Calculated properties

monoclinic HfO$_2$, defect pair of C incorporated on the O sublattice and S incorporated on the O sublattice, charge -1, spin 1/2, on the O site with 4 Hf at a mean 2.20 Å and the O site with 3 Hf at a mean 2.08 Å, about C1 symmetry, nucleus: Hf with 6 O at 2.10 to 2.23 Å, 1 C at 2.20 Å and 1 S at 3.02 Å, 2.2 Å from the atom with the most spin
functional: DD-PBE0 on HSE06 geometries
remark: this charge is never the stable one
N↑ − N↓ in the atom's Voronoi cell: 0.002 electrons

α-GaN, Re incorporated on the Ga sublattice, charge +1, spin 1/2, about Cs symmetry, nucleus: Re with 4 N at 1.93 to 2.04 Å, part of the defect and with the most spin
functional: r2SCAN on HSE06 geometries
N↑ − N↓ in the atom's Voronoi cell: 0.712 electrons

amorphous indium gallium zinc oxide with an atomic ratio of In:Ga:Zn = 1:2:1, O atom (neighbours Ga at 1.85 Å (which has 4 O), Ga at 1.94 Å (5 O), In at 2.20 Å (6 O)), defect-free, quenched sample 6
functional: r2SCAN meta-GGA
remark: not checked against measurements; a learned potential made the glass
initial-state O 1s core-level binding energy shift relative to the O average in the defect-free film: -0.20 eV

zircon-type HfSiO$_4$, defect pair of La incorporated on the Hf sublattice and a vacancy on the O sublattice, charge +2, spin 1/2, about C1 symmetry
functional: r2SCAN on HSE06 geometries
remark: the defect's images may have set the spin's place
total spin-up minus spin-down population of the Hf atoms: -0.02 electrons
total spin-up minus spin-down population of the La atoms: 0.01 electrons
total spin-up minus spin-down population of the O atoms: 1.03 electrons
total spin-up minus spin-down population of the Si atoms: -0.01 electrons

amorphous In-Zn-O with In:Zn = 5:1, In atom (bonded to 5 O; 3.64 Å from the defect) at an O vacancy (charge +2; the missing O was bonded to 4 In; nearest metals In at 2.4 Å, In at 2.4 Å, In at 2.6 Å, In at 2.7 Å and In at 3.6 Å)
functional: HSE06 on r2SCAN geometries
remark: such values missed their lab check, which had only other elements; a learned potential made the glass
¹¹⁵In NQCC (C_Q): -348 MHz

ligand exchange [Zr(OH)$_4$(H$_2$O)$_2$] + C$_6$H$_{15}$NO$_3$ → [Zr(C$_6$H$_{12}$NO$_3$)(OH)(H$_2$O)] + 4 H$_2$O in water, ligand, in any protonation state: triethanolamine
functional: ωB97M-V/C-PCM//B3LYP-D4 with no outer waters
remark: not checked against measurements, and ωB97M-V/SMD's mean absolute error on binding constants is 9.3 log units
logarithm of the equilibrium constant (log_10 K) at 25 °C: 6.5

reaction (CH$_3$)$_3$CNH$_2$* → CH$_3$C(CH$_2$)(CH$_3$)NH$_2$* + H* on Ru(0001) precovered with 1.3 hfac per nm², 1.59 nm² cell, hfac: hexafluoroacetylacetonate
functional: harmonic transition-state theory on optB88-vdW//rev-vdW-DF2
remark: the same calculation in rev-vdW-DF2 missed its lab check on clean surfaces' barriers; any barrier to entering the layer is left out; may be too fast, as any rise to the separated fragments isn't counted
log10(s$_r$) at 300 °C, with s$_r$ the reactive sticking coefficient without blocking by the layer: 0.0

BAs (F-43m) with 3.12% of the B atoms replaced by Zn (1.1×10²¹ cm⁻³), periodic array of neutral dopants, at the undoped r2SCAN lattice, no spin-orbit coupling
functional: HSE06 on r2SCAN geometries
remark: not checked against measurements
host-core-aligned shift of the valence band maximum (VBM) with doping: 0.270 eV
band-unfolding weight of the VBM state: 85 %
Zn character of the VBM: 5.0 %
shift of the conduction band minimum on doping, referenced to the host atomic cores: 0.066 eV
band-unfolding weight of the CBM state: 97 %
Zn contribution to the conduction band minimum: 1.5 %

the aqueous cleavage of the Si-O bond of SiF3-OSiH3 (a cluster model of SiO2) by water, no further explicit waters, etchant at 1 mol/L, associative path
functional: PBE0-D3(BJ)/SMD//B3LYP-D4
remark: this method missed its lab check; the change with temperature is unreliable
log10 of the per-bond transition state theory rate in s⁻¹ at 80 °C in pure H2O: -3.9
log10 of the per-bond transition state theory rate in s⁻¹ at 160 °C in pure H2O: -1.6

BPSG oxide with atomic ratios B/Si = 3/14 and P/Si = 2/14 (simulation cell Si$_{28}$B$_6$P$_4$O$_{75}$), reaction P-O + CH3OH → P-OCH3 + H-O of one molecule with one P-O bond, at one 1.59 Å bond picked as typical, with the attacked P bonded to 4 O, and the leaving O to 1 P and 1 Si at an angle of 129° to the bond
functional: r2SCAN+rVV10
remark: not checked against measurements; the glass is a bond-switching model
reactant complex energy with respect to the isolated molecule and the empty glass: 0.02 eV

CH2 adsorbed on Mo(110) precovered with 6.2 Br per nm², 1.12 nm² cell
functional: RPBE//rev-vdW-DF2
remark: the same calculation in rev-vdW-DF2 missed its lab check on clean surfaces
formation energy relative to CH$_4$(g) and H$_2$(g): 0.94 eV
ΔΔE_ads vs. clean surface (positive = weaker binding): 0.23 eV

InN(0001) surface with spectator H adatoms away from the reaction site, reaction GeH4(g) + NH2* → NH(GeH3)* + H2(g) (exchange with a surface group; the two bonds swap partners) at a surface In atom, H on three top atoms in four, a neighbouring In bears H, 1.30 nm² cell
functional: transition-state theory on HSE06-D3(BJ)//r2SCAN+rVV10
remark: not checked against measurements; a lower path may exist; the saddle may be that of another motion; the surface rearranged as it relaxed
log₁₀ of the rate of crossing the barrier from the gas, per free site, in s⁻¹, at p = 1 Torr and T = 400 °C: 0.6
log₁₀ of the rate of crossing the barrier from the gas, per free site, in s⁻¹, at p = 1 Torr and T = 550 °C: 1.2
log₁₀ of the rate of crossing the barrier from the gas, per free site, in s⁻¹, at p = 1 Torr and T = 700 °C: 1.7
log10 of the rate coefficient in s⁻¹ for the barrier crossing out of an intermediate at 400 °C: 3.0
log10 of the rate coefficient in s⁻¹ for the barrier crossing out of an intermediate at 550 °C: 4.9
log10 of the rate coefficient in s⁻¹ for the barrier crossing out of an intermediate at 700 °C: 6.2

the gas-phase dissociative ionization e⁻ + Ti(GeH3)Cl3 → Ti(GeH3)Cl2⁺ (rearranged) + Cl + 2 e⁻
functional: CCSD(T)//ωB97X-D3(BJ)
remark: not checked against measurements; some of this molecule's thresholds have a large triples correction; a ground state's spin is unsure
thermodynamic energy threshold E$_{thr}$ at 0 K: 12.05 eV

supported Ru_4 cluster on surface-fluorinated α-Al$_2$O$_3$(0001) carrying 15.3 bridge-bonded F atoms/nm², lowest heaped or upright form
functional: r2SCAN+rVV10
shortest Ru-Ru bond length in the cluster: 2.20 Å
nearest-neighbor distance to a surface F atom: 2.57 Å
total Bader charge of the cluster: 0.07 e
μ$_{spin}$(cluster), Hirshfeld: 0.1 μ_B
adhesion energy relative to the free cluster frozen in its supported geometry (positive = bound): 0.58 eV

5-coordinated surface site of CrF$_3$ (01$\bar{1}$2), reaction Cr* + 3 F* + H(Me2amd)(g) → Cr vacancy + CrF2(Me2amd)(g) + HF(g) (Me2amd = N,N'-dimethylacetamidinate) at a top Cr atom (originally bonded to 5 F), 1.27 nm² cell
functional: HSE06-D3(BJ)//r2SCAN+rVV10
remark: r2SCAN+rVV10 missed its lab check on which materials etch; includes a rearrangement of the surface
overall reaction energy per atom removed: 5.54 eV

(10$\bar{1}$0) surface of AlN with one OH group bonded to each outermost aluminum and one hydrogen atom to each outermost nitrogen, band of the O-H stretch of weakly hydrogen-bonded OH bonded to Al (one mode per cell) at the reacting site after the step O-H* + Hf(NMe2)4 → O-Hf(NMe2)3* + HNMe2, 0.9 nm² cell
functional: DFT (PBEsol)
remark: not checked against measurements; the product may have lower forms; rough, from few k-points
infrared band strength per cell, summed over the two in-plane axes: 180 km/mol

bare GaP(110), etch step (*F)(*PH)GaF2 → the surface without it + GaF3(g) (GaF3 leaving; once the site has reacted with 3 HF), 1.25 nm² cell
functional: rev-vdW-DF2//r2SCAN+rVV10
remark: not checked against measurements; it's only for a move to another site; the saddle may be that of another motion
activation energy: 0.55 eV
barrier for the reverse step, starting from the adsorbed products: 0.50 eV
maximum energy climb along the path through desorption, from any state to a later one: 1.87 eV

surface reaction Si$_3$H$_8$* → SiH$_3$SiHSiH$_3$* + H* on silicon-terminated NiSi$_2$(111) precovered with 5.2 CH$_2$CHCH$_2$/nm², 1.15 nm² cell
functional: optB88-vdW//rev-vdW-DF2
remark: the same calculation in rev-vdW-DF2 missed its lab check on clean surfaces' barriers; the surface itself rearranges; the layer has a lower arrangement that the search missed; the layer rearranges into a lower form than its reference; the search may have missed a lower arrangement of the layer; the barrier may be too low, as DFT didn't follow the whole path
forward activation barrier from the adsorbed reactant: 1.56 eV
reverse activation barrier from the separately adsorbed products: 1.14 eV

wet-etch reaction in which aqueous OH⁻ breaks the Si-Si bond of silicon modeled as a Si(SiH$_3$)(OH)$_2$-SiH$_3$ cluster, no further explicit waters, etchant at 1 mol/L, associative path
functional: DLPNO-CCSD(T)/CBS//B3LYP-D4 plus ωB97M-V/SMD solvation
remark: this method missed its lab check; the change with temperature is unreliable; with so few waters the barrier may be far off
log10 of the pseudo-first-order Eyring rate constant per bond in s⁻¹ at 80 °C and 1 mol/L etchant: 3.9

Li and Ti co-doped wurtzite GaN (4.17% and 8.33% of cation sites, respectively), stress-free, one quasi-random Ga42Ti4Li2N48 cell, uniform polarization reversal through the layered hexagonal structure
functional: r2SCAN+rVV10
remark: this method missed its lab check; real films switch at far lower fields
intrinsic coercive field from the maximum slope of the switching path, forward: 34.6 MV/cm
E$_c$,int from the path's maximum slope, backward direction: 34.1 MV/cm

free-standing ($\bar{1}$11) slab of monoclinic (P21/c) Hf$_{0.5}$Zr$_{0.5}$O$_2$ with 6 cation layers, Hf and Zr in alternate planes, bare, doped with 1 Ba for Hf and 1 O vacancy per 44 Å² cell, dopants in the second cation layer
functional: r2SCAN+rVV10
remark: this method missed its lab check
segregation energy of Ba from the film's middle, negative if favorable: -0.345 eV per Ba

breaking of the Si-Ge bond in a cluster model of SiGe, Si(OH)$_3$-GeH$_3$, on reaction with NH$_2$O⁻ in the aqueous phase, 3 further explicit waters, etchant at 1 mol/L, associative path
functional: r2SCAN-D4/SMD//B3LYP-D4
remark: this method missed its lab check
Gibbs free energy of the product complex relative to the separated reactants at 25 °C: -101.8 kJ mol⁻¹

beta-Si$_3$N$_4$, defect pair of Ge incorporated on the Si sublattice and Hf incorporated on the Si sublattice, charge -1, spin 1/2, about C1 symmetry, nucleus: Si with 4 N at 1.68 to 1.78 Å, 2.89 Å from the atom with the most spin, the lower in isotropic coupling's size of 2 such
functional: DD-PBE0 on HSE06 geometries
remark: this charge is never the stable one; the isotropic part lacks core polarization
A$_{iso}$(²⁹Si): 1.64 MHz
²⁹Si anisotropic hyperfine parameter b (with A∥ = a + 2b): -6.48 MHz

(001)-oriented polar orthorhombic Hf$_{0.5}$Zr$_{0.5}$O$_2$ (space group Pca2_1) between short-circuited nitrogen-terminated TiN(111) electrodes, 6 cation planes thick, ordered alloy, rock-salt TiN strained to fit the film, abrupt single-domain model, polarization counted from cubic fluorite
functional: r2SCAN+rVV10
remark: not checked against measurements
principal strain ε$_{min}$ of the electrode constrained to the film lattice (negative if compressive): 1.2 %
algebraically larger principal strain of the electrode made commensurate with the film (compression negative): 1.4 %